## ordered SnS0.4Se0.4Te0.2 [R3m], +2.4% (10-10) biaxial strain
LDA results
remark: doubtful: the gap is so narrow that the bands may be crossed or inverted
calculated band gap: 0.08 eV

## ScIn2GaN4 [C2/m]
HSE06 results
calculated band gap: 1.98 eV

## Cu2GaBS4 [I-4]
HSE06 results
calculated band gap: 3.10 eV

## LiRuF6 [P312], (0001)-plane biaxial strain: +2.4%, cell clamped out of plane
r2SCAN-L results
calculated band gap: 1.41 eV